Computed values

Within WC, CsKV2N4 in I-4m2 is found to have an enthalpy of mixing ΔH_mix from the Fd-3m end members CsVN2 and KVN2 of -1.871 meV per atom.